{"compound": "pseudomorphic Ta/Pd(111)", "method": "PBEsol", "remark": "the same calculation in r2SCAN+rVV10 missed its lab check on wetting", "energy per atom to add monolayer 1 from the unstrained bulk metal (negative if it wets) [eV]": 0.28, "energy per atom to add monolayer 2 from the unstrained bulk metal [eV]": 0.04, "energy per atom to add monolayer 3 from the unstrained bulk metal [eV]": 0.31, "change in surface energy from the first monolayer, against the bulk metal [J/m²]": 0.69, "binding energy per atom of the first monolayer against free atoms (positive if bound) [eV]": 8.65, "energy per atom to bury the first monolayer under the substrate's top layer [eV]": -1.15}
{"compound": "monoclinic HfO₂", "space_group": "No. 14", "system": "Ta at an interstitial site, charge -2, spin 1/2, about C1 symmetry, nucleus: Hf with 7 O at 2.03 to 2.28 Å, 4.32 Å from the atom with the most spin", "method": "HSE06", "remark": "this charge is never the stable one", "net spin on the atom (in its Voronoi cell) [electrons]": 0.002}
{"compound": "a-SiO₂ (4.1 Si-CH₃/nm²)", "system": "etch step (*O)3Si(CH3) + H2O(g) → (*O)3Si(OH) + CH4(g) (H2O replacing CH3), Si center with bond distances of 1.61, 1.64 and 1.66 Å to O and 1.84 Å to C before reaction, 1.84 Å bond cleaved, 1.45 nm² simulation cell", "method": "r2SCAN+rVV10", "remark": "not checked against measurements; may include the release of crowding strain; one patch of a glass that a learned potential made; one site of one small amorphous model", "reaction energy (from the separated reactants to the separated products) [eV]": -1.25, "reaction energy (from the separated reactants to the adsorbed products, before desorption) [eV]": -1.37, "desorption energy of the gaseous product [eV]": 0.12}
{"compound": "Al₆Re", "space_group": "No. 63", "system": "Re randomly substituted for Al, mean over directions with stationary atoms, defect-to-lattice-site ratio 6.1:100, or 7% of the aluminum positions", "method": "r2SCAN + Kubo-Greenwood on PBEsol geometries", "remark": "not checked against measurements; the perfect host distorts too; many defects may have changed form on relaxing", "residual resistivity [μΩ cm]": 269, "residual resistivity per defect concentration [μΩ cm per % of sites]": 44}
{"compound": "porous organosilicate glass (SiCOH) with two methyl groups to three Si (modelled as Si27C18O45H54)", "system": "one Xe atom, at one cell's bottleneck, centred 2.39 Å from the nearest atom of the undisturbed glass, closest contact Xe to H 3.01 Å", "method": "rev-vdW-DF2 on r2SCAN+rVV10 geometries", "remark": "not checked against measurements; the glass is a bond-switching model; the gas only turns or shifts at the saddle; one of the path's saddles is unconfirmed, so the barrier may be too low; the top is approximate, as no saddle converged", "barrier to permeation (highest point of the easiest path through the glass, relative to the free gas) [eV]": -0.01, "barrier to diffusion (highest point of the easiest path through the glass, relative to the lowest site) [eV]": 0.25}
{"compound": "gas-phase dissociative ionization e⁻ + ZnCl2(NMe3) → ZnCl2 + NMe3⁺ + 2 e⁻", "method": "B2GP-PLYP-D3(BJ)//ωB97X-D3(BJ)", "remark": "not checked against measurements", "thermochemical threshold energy at 0 K [eV]": 8.84}
{"compound": "gas-phase dissociative ionization e⁻ + AlCl2(Me-amd) → AlCl(Me-amd)⁺ + Cl + 2 e⁻", "system": "Me-amd: N,N'-dimethylacetamidinato", "method": "B2GP-PLYP-D3(BJ)//ωB97X-D3(BJ)", "remark": "not checked against measurements", "thermochemical threshold energy at 0 K [eV]": 10.81}
{"compound": "Al₃Ti(110), Al-terminated: cyclo[CCCHCHCH]* → CCHCHCHC*", "method": "r2SCAN+rVV10//rev-vdW-DF2", "remark": "not checked against measurements", "reaction energy (each species adsorbed separately) [eV]": 0.41}
{"compound": "wurtzite-type AlN containing Ge at 6.25% of cation sites and charge-balancing cation vacancies at 2.08% of cation sites", "system": "stress-free, single Al₄₄Ge₃N₄₈ special quasirandom structure, collective polarization reversal through the hexagonal-BN-like intermediate", "method": "LDA", "remark": "the same calculation in r2SCAN+rVV10 missed its lab check; real films switch at far lower fields", "intrinsic coercive field from the path's steepest slope (forward) [MV/cm]": 27.4, "intrinsic coercive field from the path's steepest slope (backward) [MV/cm]": 27.1}
{"compound": "amorphous-phase HfOF₂", "system": "reaction Hf* + 4 F* + 2 SiCl4(g) → Hf vacancy + HfF2Cl2(g) + 2 SiFCl3(g) at a top Hf atom (originally bonded to 6 F), simulation cell with a 1.39 nm² cross-section parallel to the surface", "method": "ωB97M-V//r2SCAN+rVV10", "remark": "r2SCAN+rVV10 missed its lab check on which materials etch; one site of one small amorphous model", "overall reaction energy per atom removed [eV]": 2.38}
{"compound": "gas-phase dissociation SiH2(OMe)2⁺ → SiH(OMe)2 + H⁺", "method": "ωB97M-V//ωB97X-D3(BJ)", "remark": "not checked against measurements", "dissociation energy at 0 K [eV]": 7.61}
{"compound": "AlN(101̄0) with full NH₂ coverage of the surface Al sites and full H coverage of the surface N sites (one per site)", "system": "reaction N-H* + SiH2Cl2 → N-SiH2Cl* + HCl (first ligand exchange), cell cross-section 0.93 nm² parallel to the surface", "method": "r2SCAN+rVV10", "zero-point correction to the adsorption energy before reaction [eV]": 0.12, "zero-point correction to the reaction energy (from the separated reactants to the separated products) [eV]": -0.05}